## interstitial Rh in amorphous HfSiO4, charge +2, Fermi level at mid-gap, mean over cells' lowest sites
HSE06 on r2SCAN geometries results
remark: not checked against measurements; a learned potential made the glass
solution energy relative to an isolated Rh atom: -2.42 eV

## cubic NbC (Fm-3m), carbon-site aluminum
DFT (r2SCAN) results
remark: not checked against measurements
solution energy of Al relative to bulk Al and diamond: 4.84 eV

## Sn dissolved interstitially in low-k organosilicate glass (SiCOH) with two CH3 groups for every three Si, charge 0, mean over cells' lowest sites
HSE06 on r2SCAN geometries results
remark: not checked against measurements; the glass is a bond-switching model
solution energy relative to an isolated Sn atom: -0.75 eV

## hexagonal Ru (P6_3/mmc), carbon in an interstitial position, most stable site, C next to 6 Ru, C taken from diamond
DFT (r2SCAN) results
remark: this method missed its lab check on heats of solution
heat of solution without zero-point correction: 1.64 eV

## extra Cu atom in borosilicate glass with four B to 15 Si, charge -1, Fermi level at mid-gap, mean over cells' lowest sites
HSE06 on r2SCAN geometries results
remark: not checked against measurements; the glass is a bond-switching model
solution energy relative to an isolated Cu atom: 2.08 eV

## an extra Al atom in amorphous SrTiO3, charge +3, Fermi level at mid-gap, mean over cells' lowest sites
DFT (r2SCAN) results
remark: not checked against measurements; a learned potential made the glass
solution energy relative to bulk Al: -4.26 eV
solution energy relative to an isolated Al atom: -7.85 eV

## interstitial K in amorphous In2O3, charge +1, Fermi level at mid-gap, mean over cells' lowest sites
r2SCAN+rVV10 on r2SCAN geometries results
remark: not checked against measurements; a learned potential made the glass
solution energy relative to bulk K: -1.88 eV
solution energy relative to an isolated K atom: -2.80 eV

## amorphous SiOCN with 11 at.% H (Si40O40N18C10H14 model), one CO2 molecule, at one cell's lowest site, centred 2.66 Å from the nearest atom of the undisturbed glass, closest contact O to H 2.09 Å
PBE0-D3(BJ) on r2SCAN+rVV10 geometries results
remark: not checked against measurements; the glass is a bond-switching model; for the intact gas, which may also react with the glass
insertion energy (from the gas phase, negative when bound): -0.44 eV

## SiO2 in the amorphous state, one CH4 molecule, at one cell's lowest site, centred 3.38 Å from the nearest atom of the undisturbed glass, closest contact H to O 2.82 Å
rev-vdW-DF2 on r2SCAN+rVV10 geometries results
remark: not checked against measurements; a learned potential made the glass
insertion energy (from the gas phase, negative when bound): -0.30 eV

## tetragonal TiAl3 (I4/mmm), aluminum-site indium, the lowest of the inequivalent sites
PBEsol on r2SCAN geometries results
remark: not checked against measurements
defect formation energy of dissolved In, chemical potentials fixed by bulk In and bulk Al: 0.65 eV

## HfN (Fm-3m), F trapped at a vacancy of N, F next to 6 Hf, including the vacancy's formation, F taken from HF with release of H2, removed N referred to the pure element
RPBE on rescaled r2SCAN geometries results
remark: not checked against measurements
heat of solution without zero-point correction: 3.68 eV
dissolution energy with r2SCAN zero-point correction: 3.60 eV

## orthorhombic Ni2Si (Pnma), carbon in an interstitial position, most stable site, C next to 2 Si and 4 Ni, C taken from diamond
PBEsol on rescaled r2SCAN geometries results
remark: not checked against measurements
heat of solution without zero-point correction: 2.80 eV

## Si4O5N2 in the amorphous state, one Ar atom, at one cell's lowest site, centred 2.66 Å from the nearest atom of the undisturbed glass, closest contact Ar to O 2.81 Å
PBE0-D3(BJ) on r2SCAN+rVV10 geometries results
remark: not checked against measurements; a learned potential made the glass
insertion energy (from the gas phase, negative when bound): 0.04 eV

## HfAl2O5 in the amorphous state, one H2O molecule, at one cell's lowest site, centred 0.94 Å from the nearest atom of the undisturbed glass, closest contact H to O 1.38 Å
rev-vdW-DF2 on r2SCAN+rVV10 geometries results
remark: not checked against measurements; a learned potential made the glass; bonds of the glass change; for the intact gas, which may also react with the glass; counted from a lower form of the glass
insertion energy (from the gas phase, negative when bound): -0.62 eV

## extra Ir atom in FSG dielectric (SiOF) (7% F), charge +3, Fermi level at mid-gap, mean over cells' lowest sites
r2SCAN+rVV10 on r2SCAN geometries results
remark: not checked against measurements; the glass is a bond-switching model
solution energy relative to bulk Ir: 12.07 eV
solution energy relative to an isolated Ir atom: 4.49 eV

## interstitial Cu in amorphous SiO2, charge +1, Fermi level at mid-gap, mean over cells' lowest sites
HSE06 on r2SCAN geometries results
remark: not checked against measurements; a learned potential made the glass
solution energy relative to an isolated Cu atom: -1.68 eV

## cubic WN (Pm-3m), one F atom captured by the N monovacancy, F next to 4 W and 8 N, including the vacancy's formation, F taken from HF with release of H2, removed N referred to the pure element
r2SCAN+rVV10 on rescaled r2SCAN geometries results
remark: not checked against measurements
heat of solution without zero-point correction: 1.51 eV
dissolution energy with r2SCAN zero-point correction: 1.46 eV

## hexagonal TaSi2 (P6_222), tantalum-site nickel, rich limits set by the pure elements or spontaneous vacancies, ignoring other compounds
DFT (r2SCAN) results
remark: not checked against measurements
Ni impurity formation energy in the Ta-rich limit, referenced to bulk Ni: 2.47 eV
Ni impurity formation energy in the Si-rich limit, referenced to bulk Ni: 1.09 eV

## SiOₓ glass (x = 1.75, simulated as Si40O70), one H2O molecule, at one cell's lowest site, centred 2.71 Å from the nearest atom of the undisturbed glass, closest contact H to O 1.90 Å
r2SCAN on r2SCAN+rVV10 geometries results
remark: not checked against measurements; the glass is a bond-switching model
insertion energy (from the gas phase, negative when bound): -0.44 eV

## interstitial Al in amorphous La2O3, charge +3, Fermi level at mid-gap, mean over cells' lowest sites
PBEsol on r2SCAN geometries results
remark: not checked against measurements; a learned potential made the glass; the glass settled further in some cells; this method may prefer other sites
solution energy relative to bulk Al: -4.64 eV
solution energy relative to an isolated Al atom: -8.45 eV

## Al (Fm-3m), O trapped at a vacancy, O next to 3 Al, including the vacancy's formation, O taken from O2 gas
RPBE on rescaled r2SCAN geometries results
remark: not checked against measurements
heat of solution without zero-point correction: -2.48 eV
dissolution energy with r2SCAN zero-point correction: -2.44 eV

## interstitial Na in amorphous Al2O3, charge +1, Fermi level at mid-gap, mean over cells' lowest sites
HSE06 on r2SCAN geometries results
remark: not checked against measurements; a learned potential made the glass
solution energy relative to an isolated Na atom: -2.72 eV

## ZrB2 (P6/mmm), Mo on Zr's site, rich limits set by the pure elements or spontaneous vacancies, ignoring other compounds
DFT (r2SCAN) results
remark: not checked against measurements; may not be converged with the cell's size
Mo impurity formation energy in the Zr-rich limit, referenced to bulk Mo: 2.57 eV
Mo impurity formation energy in the B-rich limit, referenced to bulk Mo: -0.63 eV

## interstitial Al in amorphous HfO2, charge +3, Fermi level at mid-gap, mean over cells' lowest sites
PBEsol on r2SCAN geometries results
remark: not checked against measurements; a learned potential made the glass; the glass settled further in some cells
solution energy relative to bulk Al: -3.07 eV
solution energy relative to an isolated Al atom: -6.88 eV